First-principles data

| Crystal | Case | Functional | Remark | Mean initial-state O 1s binding-energy shift (relative to the same atoms without the defect) [eV] |
|---|---|---|---|---|
| underdense amorphous InGaZnO₄ of density 4.75 g/cm³ | 11 O atoms (those within 4 Å of the defect) at an O vacancy (charge 0; the missing O was bonded to 1 In, 1 Ga and 1 Zn; nearest metals In at 1.5 Å, Zn at 1.7 Å, Ga at 2.7 Å, Zn at 2.9 Å and Zn at 3.5 Å) | r²SCAN | not checked against measurements; a learned potential made the glass; includes a lasting rearrangement of the glass | -0.29 |